Calculated properties

Ag2Sc (110) surface [I4/mmm] / PET-MAD, on structures that it relaxed and DFT didn't (remark: on (110), with the saddle 0.52 eV below the gas) / activation energy for dissociative chemisorption of H2O(g) (ML potential energies and geometries) 0.00 eV